B-doped diamond (C) with a dopant concentration of 10^18.5 cm⁻³, annealed at 600 °C after growth at 1000 °C and a hydrogen pressure of 10^−1 bar | VASP (PBEsol) (remark: hydrogen from H2 or its compound with the anion, whichever gives it the lower chemical potential) | log₁₀ of the valence-band hole concentration in cm⁻³ 17.19 | acceptor transition level relative to the VBM 0.253 eV | log10 of the solubility limit in cm⁻³ 19.13 | solute supersaturation Δμ -0.283 eV
Rb2SnOF4 in P4/mmm | r²SCAN+rVV10 | net magnetic moment μ 0.0 μ_B/atom
TlMgGaS4 in I-4, (112) face | r²SCAN+rVV10 | semilocal IP 7.20 eV | semi-local DFT electron affinity (EA) 5.18 eV
Nb4AlSn2Si in I4/mcm | DFT (r2SCAN) | cell volume per atom 18 Å^3/atom
ThRu in Pm-3m, (210) face | DFT-PBE | work function Φ 2.9 eV
LiAcRh4 in P-6m2 | DFT (r2SCAN) | net magnetic moment μ 0.0 μ_B/atom
LuPtTe in P4/nmm | r²SCAN+rVV10 | net magnetic moment μ 0.0 μ_B/atom
TiN (10 nm) with Mg at the Σ5(210) GBs | VASP (PBEsol), unrelaxed | specific grain-boundary energy 2.06 J/m²